DFT results

C10H10Cl4N2Pt [C2/m], at 3 GPa by HSE06+D3(BJ) -> mean electron effective mass 1.97 electron masses